We ran r2SCAN on an In atom (bonded to 5 O and 1 H; to 6 O without the defect; 1.85 Å from the defect) at an O vacancy with one H 4.4 Å away (charge -1; as H on metal; the missing O was bonded to 2 In and 2 Zn; the metals nearest to the vacant site are In at 1.8 Å, In at 2.0 Å, Zn at 2.2 Å, Zn at 3.2 Å and In at 3.5 Å) in a-InZnO (In:Zn = 2:1) (remark: such values missed their lab check, which had only other elements; a learned potential made the glass; the structure isn't a minimum in HSE06; it may ionize in a larger cell; metals trap two of the electrons, and in HSE06 such forms are almost never as stable as charge +1) and found that its C_Q(¹¹⁵In) is 158 MHz and its quadrupolar asymmetry is 0.79.